the H interstitial near the SiO2/4H-SiC(11-20) interface (1.8 Å into the amorphous SiO2 from interface 1, bonded to 1 O at charge +1, bonded to 1 O at charge -1) was studied in TASK (remark: one site in one model; a metastable level in HSE06; its rebonding leaves an atom further out short of a bond; the defect moves or rebonds away from this site; the H stays a proton, with its electrons on the stack's own atoms; its depth differs with its charge; the same calculation in HSE06 missed its lab check), where its (+1/0) charge transition level above the VBM of 4H-SiC equals 1.59 eV.